Simulation summary

crystal  case  theory  result
α-Al2O3  Hf–vacancy complex (Hf(Al)–Va(Al)), charge state -2  r²SCAN  Bader partial charge q on one oxygen atom lying 3.9 Å from the defect center -1.56 e; Bader partial charge q on one oxygen atom lying 4.1 Å from the defect center -1.64 e; Bader partial charge q on one oxygen atom lying 4.3 Å from the defect center -1.64 e; Bader charge on a single O atom at 4.5 Å from the defect centre, the lower of 2 distinct values there -1.64 e; O QTAIM charge (single atom, 4.5 Å from the defect centre, higher-valued of 2 site types there) -1.58 e; Bader partial charge q on one aluminum atom lying 4.9 Å from the defect center 2.50 e
monoclinic HfO2  Al–Nb complex (Al(Hf)–Nb(Hf)), charge state 0  r²SCAN  O QTAIM charge (single atom, 2.9 Å from the defect centre, higher-valued of 2 site types there) -1.33 e; Bader charge on a single O atom at 3.1 Å from the defect centre, the lower of 2 distinct values there -1.37 e; O QTAIM charge (single atom, 3.1 Å from the defect centre, higher-valued of 2 site types there) -1.25 e; Bader partial charge q on one hafnium atom lying 3.1 Å from the defect center 2.66 e; Bader partial charge q on one oxygen atom lying 3.2 Å from the defect center -1.31 e; Bader partial charge q on one oxygen atom lying 3.7 Å from the defect center -1.40 e
bare hexagonal La2O3(0001)  surface O atom (bonded to 3 La, and to C of the adsorbate; 0.4 Å above the adsorbate-free surface's top heavy atom) beside intact adsorbed hexafluoroacetylacetone (enol), coverage 0.83 per nm²  r2SCAN on r2SCAN+rVV10 geometries  net Bader charge of the oxygen atom in the ground state -1.28 e